{"formula": "ScZr3N4", "sg": "Pm-3m", "case": "interstitial B", "xc": "r2SCAN", "remark": "with one N atom pushed out of its site", "change in cell volume induced by one extra boron atom [Å^3]": 15.0}
{"formula": "rutile tin dioxide", "sg": "P4_2/mnm, #136", "case": "interstitial B atom (B(i))", "xc": "r2SCAN", "change in cell volume induced by one extra boron atom [Å^3]": 26.3, "ΔM_tot of the cell on adding one B atom [μ_B]": 0.00}
{"formula": "RbFe2P2", "sg": "I4/mmm", "case": "interstitial B", "xc": "r2SCAN", "change in cell volume induced by one extra boron atom [Å^3]": 14.8, "ΔM_tot of the cell on adding one B atom [μ_B]": 0.00}
{"formula": "ScSi3", "sg": "Cmcm", "case": "interstitial B", "xc": "r2SCAN", "remark": "with one Si atom pushed out of its site", "change in cell volume induced by one extra boron atom [Å^3]": 1.7}
{"formula": "Bi2Mg4O9", "sg": "P-3c1, #165", "case": "interstitial B atom (B(i))", "xc": "r2SCAN", "change in cell volume induced by one extra boron atom [Å^3]": 16.7, "ΔM_tot of the cell on adding one B atom [μ_B]": 1}
{"formula": "Ni13Pt2", "sg": "P-1, #2", "case": "interstitial B atom (B(i))", "xc": "r2SCAN", "change in cell volume induced by one extra boron atom [Å^3]": 0.2, "ΔM_tot of the cell on adding one B atom [μ_B]": -1.29}